ordered In₀.₅Ga₀.₅S (space group #187), point defect P_{S} (next to 3 Ga), with 25% phosphorus by PBE+D3(BJ) => cell parameter a 3.792 Å, lattice constant c 15.37 Å, average distance from the dopant site to its 3 nearest neighbors 2.296 Å, change in average atomic volume 0.421 %
hexagonal Na₃Sb (space group #194) by DFT-PBEsol => cell parameter a 5.304 Å, lattice constant c 9.430 Å, volumetric mass density 2.757 g/cm^3, average nearest-neighbor distance ⟨dNN⟩ 3.100 Å, shortest interatomic distance d_min 3.063 Å [measured: a = 5.36, c = 9.5 Å (α, hexagonal), density 2.67 g/cm³ (Na3As type)]
Mg₅Zn₂O₇ (space group #166), point defect Li_{Mg} (site 2 of 3), with 6.67% lithium by DFT-PBEsol => cell parameter a 2.988 Å, lattice constant c 51.16 Å, average distance from the dopant site to its 6 nearest neighbors 2.161 Å, change in average atomic volume -0.342 %
Na₂SeO (space group #123) by DFT-PBE => cell parameter a 2.916 Å, lattice constant c 7.789 Å